First-principles data

Q: What does DFT-PBEsol give for La4ScSbSe2 (space group P2/m)?
A: The avg. NN distance at the Sc site (6 neighbors) is 3.310 Å.

Task: estimate the rev-vdW-DF2 result for monoclinic ordered Sc2S1.5Te1.5 (space group Cm, monoclinic).
Answer: avg. NN distance at the Sc site (6 neighbors) 2.773 Å

Q: What does DFT-PBEsol give for monoclinic ScSbSe3 (space group Cc, monoclinic)?
A: The avg. NN distance at the Sc site (6 neighbors) is 2.732 Å.

Task: estimate the r2SCAN+rVV10 result for monoclinic Ge2BiSc3Te8 (space group Pm, monoclinic).
Answer: avg. NN distance at the Sc site (6 neighbors) 2.948 Å